Calculated properties

a-InGaZnO4 at a low density of 4.75 g/cm³, O atom (bonded to 1 Ga and 3 Zn; 3.24 Å from the defect) at interstitial H (charge -1; as a hydroxyl; nearest metals Ga at 2.4 Å, Ga at 2.5 Å, Zn at 2.5 Å, Zn at 3.2 Å and In at 3.4 Å)
functional: r2SCAN
remark: not checked against measurements; a learned potential made the glass; metals trap two of the electrons, and in HSE06 such forms are almost never as stable as charge +1; includes a lasting rearrangement of the glass; without the cell's charged background, about 0.2 eV higher per unit of positive charge; with the core hole its sign may differ
initial-state contribution to the O 1s binding energy shift from the average over O atoms in the defect-free film: 0.56 eV
initial-state chemical shift of the O 1s XPS binding energy from the same atom's defect-free value: 0.67 eV